Calculated properties

Crystal; Space group; Case; expt.; Theory; Remark; Result
AsP; P-3m1; at 4 GPa; -; r2SCAN+D3(BJ); -; wavenumber of the lowest-lying optical phonon at the Brillouin zone centre (negative if imaginary) 59.27 cm-1
Cu2BeBr4; No. 121; -; -; HSE06 hybrid DFT; -; formation enthalpy -0.83 eV per atom
In4Sb3Se; Pmm2; -; -; HSE06 hybrid DFT; -; computed band gap 0.00 eV
MgBr2; I-42d; on the lattice of MgCl2; unstrained MgBr2 (P-3m1): band gap = 8.2 eV; DFT (PBEsol); -; computed lowest direct bandgap 4.048 eV
Cs4AuHCl2; P2/m; -; -; r2SCAN0; -; computed lowest direct bandgap 4.221 eV
ZrBi2CaO6; No. 146; at 1.5 GPa; -; r2SCAN+D3(BJ); without LO-TO splitting; top zone-centre optical mode 659 cm-1
Ti3Te2; No. 139; in the Hf3Te2 lattice; -; r2SCAN+D3(BJ); -; wavenumber of the lowest-lying optical phonon at the Brillouin zone centre (negative if imaginary) 51.00 cm-1
AlZnHf4N2; No. 187; -; -; HISS+SOC; -; DOS near E_F (about ±0.2 eV) 0.220 states/eV per atom
ZnPbK2F6; No. 225; -; -; PET-MAD-S 1.6+D3(BJ) (machine-learned potential); doubtful: the cell is unstable against strain in DFT; "C11 119.8 GPa; C12 29.98 GPa; C44 -4.43 GPa"
CuZrSi2; No. 129; -; -; r2SCAN meta-GGA; -; wavenumber of the lowest-lying optical phonon at the Brillouin zone centre (negative if imaginary) 142.3 cm-1
LaOsSi3; I4mm; -; -; optPBE-vdW; -; formation enthalpy -0.60 eV per atom
Sn2GeSe3; No. 156; -; -; DFT (PBEsol); -; wavenumber of the lowest-lying optical phonon at the Brillouin zone centre (negative if imaginary) 15.24 cm-1